First-principles data

gaseous CMe⁻, triplet, anion of: methylcarbon / ωB97X-D3(BJ) / carbon–carbon distance: 1.516 Å
Ni2Al3(10-11) surface (P-3m1), outer planes as cut: Al/Al2/Ni/Ni at depths of 0.0/0.1/1.4/1.5 Å, axes: 4.0 × 4.0 × 4.9 Å / rev-vdW-DF2 (remark: not checked against measurements) / work function φ: 3.86 eV
bare AlN(10-10), C atom (in C2H5S; bonded to 3 H and C) of reacted EtSH (split into C2H5S (on Al) and H (on N)), coverage 1.08 per nm² / r²SCAN ΔSCF on r²SCAN+rVV10 geometries (remark: its lab check passed, but had no case like this; other products may be lower) / BE(C 1s) relative to E_vac of the surface prior to adsorption (single-line experimental calibration): 289.61 eV
4H-silicon carbide (P63mc), C(i)–Mg(Si) center, 4H polytype, 0 charge state, Si site with 4 C neighbors at 1.88–1.89 Å and C site with 4 Si neighbors at 1.88–1.90 Å / r2SCAN meta-GGA (remark: such values missed their lab check) / initial-state C 1s core-level binding energy shift relative to the pristine crystal for an atom 2.6 Å from the defect center (higher value of 2 inequivalent site types at that distance): -1.03 eV / initial-state C 1s BE shift vs. pristine bulk (one atom, 2.9 Å from defect center): 0.07 eV / initial-state Si 2p BE shift vs. pristine bulk (one atom, 3.1 Å from defect center): 0.24 eV / initial-state C 1s BE shift vs. pristine bulk (one atom, 3.1 Å from defect center): 0.08 eV / initial-state Si 2p BE shift vs. pristine bulk (one atom, 3.6 Å from defect center): -0.26 eV / initial-state C 1s BE shift vs. pristine bulk (one atom, 3.7 Å from defect center): 0.14 eV